{"compound": "Zn2BeO3", "space_group": "Cc", "method": "r²SCAN", "density [g/cm³]": 5.28, "energy above competing phases [meV/atom]": 49, "cohesive energy [eV/atom]": 4.58}
{"compound": "InNi2La2", "space_group": "P4/mbm, #127", "method": "r2SCAN+rVV10", "density [g/cm³]": 7.65, "energy above competing phases [meV/atom]": 11, "cohesive energy [eV/atom]": 4.62, "states at Fermi level [per eV per atom]": 0.68}
{"compound": "CuY4Te3", "space_group": "Cmmm, #65", "method": "r2SCAN+rVV10", "density [g/cm³]": 5.97, "energy above competing phases [meV/atom]": 49, "cohesive energy [eV/atom]": 4.83, "states at Fermi level [per eV per atom]": 0.66}
{"compound": "Pd72CuSi23", "space_group": "P1", "method": "r²SCAN", "density [g/cm³]": 9.99, "energy above competing phases [meV/atom]": 3, "cohesive energy [eV/atom]": 4.82, "states at Fermi level [per eV per atom]": 0.25}
{"compound": "MgCN2", "space_group": "R-3m", "method": "r²SCAN", "density [g/cm³]": 2.46, "energy above competing phases [meV/atom]": -317, "cohesive energy [eV/atom]": 5.48}
{"compound": "Al2Te3", "space_group": "Cc, #9", "experiment": "Al2Te3 (disordered-vacancy wurtzite type, P63mc): density 4.54 g/cm³; Al2Te3 (phase not stated): cohesive energy 3.36 eV per atom (heats of formation)", "method": "r2SCAN+rVV10", "density [g/cm³]": 4.56, "energy above competing phases [meV/atom]": -18, "cohesive energy [eV/atom]": 3.51}
{"compound": "Ga3RuBa", "space_group": "Pm-3m, #221", "method": "r²SCAN", "density [g/cm³]": 6.58, "energy above competing phases [meV/atom]": -51, "cohesive energy [eV/atom]": 3.90, "states at Fermi level [per eV per atom]": 0.56}
{"compound": "La4SbTe3", "space_group": "I4/mmm, #139", "method": "r2SCAN+rVV10", "density [g/cm³]": 6.47, "energy above competing phases [meV/atom]": 2, "cohesive energy [eV/atom]": 5.19, "states at Fermi level [per eV per atom]": 0.55}
{"compound": "Dy4AsTe3", "space_group": "Cmmm, #65", "method": "r2SCAN+rVV10", "density [g/cm³]": 8.36, "energy above competing phases [meV/atom]": 12, "states at Fermi level [per eV per atom]": 0.39}
{"compound": "Td-IrNbTe4", "method": "r2SCAN+rVV10", "density [g/cm³]": 8.24, "energy above competing phases [meV/atom]": -25, "cohesive energy [eV/atom]": 4.49, "states at Fermi level [per eV per atom]": 0.17}
{"compound": "YCa2O3", "space_group": "Immm, #71", "method": "r²SCAN", "density [g/cm³]": 4.39, "energy above competing phases [meV/atom]": 97, "cohesive energy [eV/atom]": 5.93, "states at Fermi level [per eV per atom]": 0.23}
{"compound": "SnNiS", "space_group": "P213, #198", "method": "r²SCAN", "density [g/cm³]": 6.83, "energy above competing phases [meV/atom]": -12, "cohesive energy [eV/atom]": 4.04}
{"compound": "PdNbGe", "space_group": "Pnma, #62", "method": "r²SCAN", "density [g/cm³]": 9.49, "energy above competing phases [meV/atom]": 14, "cohesive energy [eV/atom]": 5.32, "states at Fermi level [per eV per atom]": 0.56}
{"compound": "MnP-type ZrTe", "method": "r2SCAN+rVV10", "density [g/cm³]": 7.42, "energy above competing phases [meV/atom]": 32, "cohesive energy [eV/atom]": 5.28, "states at Fermi level [per eV per atom]": 0.37}
{"compound": "ErPdSn", "space_group": "P-62m", "system": "no spin", "method": "r²SCAN", "density [g/cm³]": 10.25, "states at Fermi level [per eV per atom]": 0.326}
{"compound": "Tl2SnAs2S6", "space_group": "P-3", "experiment": "density 5.24 g/cm³ (erniggliite, X-ray density)", "method": "r2SCAN+rVV10", "density [g/cm³]": 5.22, "energy above competing phases [meV/atom]": -18, "cohesive energy [eV/atom]": 3.36}